Calculated properties

According to PW6B95-D3(BJ)//ωB97X-D3(BJ), the reactant complex of the gas-phase ligand exchange ScCp3 + AlH3 → ScHCp2 + AlH2Cp (singlet) (remark: not checked against measurements) has an enthalpy relative to the separated reactants at 298 K of -57.0 kJ/mol.
According to ωB97M-V//ωB97X-D3(BJ), the reactant complex of the gas-phase protolysis RuF5 + N2H4 → Ru(NH2NH)F4 + HF (quartet) (remark: not checked against measurements; spin-contaminated) has an enthalpy relative to the separated reactants at 298 K of -177.1 kJ/mol.